DFT results

r2SCAN+rVV10 run on Si(100)-(2×1) with 0.5 ML NH2 and 0.5 ML H (one of each on every dimer, NH2 all on one side of the row), band of the Si-N stretch of NH2 bonded to Si (mixed with the motion of the slab's own bonds; one mode per cell) at the reacting site after the step N-H* + MoO2Cl2 → N-MoO2Cl* + HCl, 1.2 nm² surface cell (remark: not checked against measurements; this method's intensities are noisy on Si and Ge, and weak ones by twofold or more; the product may have lower forms) finished: IR intensity per cell from the dynamic dipole normal to the surface = 3.6 km/mol
GGA-PBEsol run on a-SiO2 (4.1 OH/nm²), band of the scissor of CH2 bonded to C and Si (one mode per cell) at the reacting site after the step O-H* + Si(nPr)Cl3 → O-Si(nPr)Cl2* + HCl, 1.5 nm² surface cell (remark: not checked against measurements; one small patch, and a learned potential made the glass; the product may have lower forms; rough, from few k-points) finished: I_IR per cell (in-plane, x + y) = 7.9 km/mol